{"compound": "Sn at the Σ5 (001) twist grain boundary in fcc Rh", "system": "1.38 solute atoms per nm²", "method": "r2SCAN", "remark": "this method missed its lab check", "E_seg at the most stable site (reference: most stable site in bulk Rh, negative = bound) [eV]": -0.54}